crystal, symmetry, theory, volume [Å³ per atom]
SnWO3, P-6, r²SCAN+rVV10, 14.4
monoclinic CaTiSe₂, "P2₁/m, monoclinic", DFT (r2SCAN), 22.6